{"formula": "a single W adatom on Cu(110) under 1.5% of biaxial tension", "xc": "r2SCAN+rVV10", "remark": "the adatom is metastable, as it's lower once it enters or rearranges the surface; functionals disagree on its spin", "energy change on exchange with a surface atom [eV]": -0.910}
{"formula": "single W adatom on Mo(110) with Cu in a quarter of its top layer", "xc": "r2SCAN+rVV10", "remark": "the added element's arrangement is assumed", "energy change on exchange with a surface atom [eV]": -1.894}